Simulation summary

Task: estimate the r2SCAN result for TiCoIrGe (space group I-4m2) (remark: metallic, and in good metals electrons carry most of the heat).
Answer: bulk over shear modulus 2.82, longitudinal sound speed 5.44 km/s, transverse sound speed 2.67 km/s, mean sound speed 3.00 km/s, Debye temperature 377 K and minimum lattice thermal conductivity 1.1 W/(m K)

Q: What does r2SCAN+rVV10 give for CsLuZnTe2Se (space group Cmcm)?
A: The band centre from the valence band top (filled shells, Zn 3d) is -6.98 eV, the electrons per atom (filled shells, Te 5s) is 1.8, the band centre from the valence band top (filled shells, Te 5s) is -10.59 eV, the electrons per atom (filled shells, Te 5p) is 4.8, the band centre from the valence band top (filled shells, Te 5p) is -1.84 eV and the electrons per atom (filled shells, Se 4p) is 5.0.